Calculated properties

With r2SCAN molecular dynamics, we obtain for one impact of a neutral 50 eV Ar atom on bare Si(111), with adatoms and rest atoms (2×2) (incident along the normal, on a line that passes 1.28 Å from Si 1.3 Å below the top and 1.35 Å from Si 1.8 Å below the top, slab at 0 K, depths below the host's highest atom, negative above it) (remark: one trajectory, not a mean) an instantaneous projectile kinetic energy (t = 0.8 fs) of 50.03 eV, an instantaneous projectile kinetic energy (t = 5 fs) of 49.91 eV, an instantaneous projectile kinetic energy (t = 9.2 fs) of 49.20 eV, an instantaneous projectile kinetic energy (t = 13.5 fs) of 46.63 eV, an instantaneous projectile kinetic energy (t = 17.9 fs) of 38.93 eV and an instantaneous projectile kinetic energy (t = 20.9 fs) of 32.05 eV.